First-principles data

compound, symmetry, case, theory, result
ordered Hf2In0.5Ga0.5C, No. 166, 1 + 1 superlattice, WC, density of states within about 0.4 eV of the Fermi energy 0.296 states/eV per atom
TiVB2, Pmc21, 1 + 1 superlattice, WC, density of states within about 0.4 eV of the Fermi energy 0.434 states/eV per atom
IrFe2Co2Ni, No. 3, 1 + 1 superlattice, LDA, density of states within about 0.4 eV of the Fermi energy 1.460 states/eV per atom; spin polarisation of the electronic states near the Fermi level 1.22 %; max. atomic spin moment ms 2.315 μ_B
AuIn2, No. 194, -, LDA, density of states within about 0.4 eV of the Fermi energy 0.370 states/eV per atom
PdCuIn2Bi, P3m1, -, MS2, density of states within about 0.4 eV of the Fermi energy 0.391 states/eV per atom
Y2SnGe, C2/m, 2 + 2 superlattice, PBEsol, density of states within about 0.4 eV of the Fermi energy 0.524 states/eV per atom; Voigt–Reuss–Hill shear modulus 47.34 GPa; E_VRH 118.2 GPa; ν (Hill average) 0.248; longitudinal wave velocity of the polycrystalline aggregate 4.733 km s⁻¹; transverse sound velocity vt of the polycrystalline aggregate 2.739 km s⁻¹
TaTi, No. 164, 4 + 4 superlattice, revTPSS, density of states within about 0.4 eV of the Fermi energy 1.374 states/eV per atom
NbNiPd, No. 47, 1 + 1 superlattice, WC, density of states within about 0.4 eV of the Fermi energy 0.714 states/eV per atom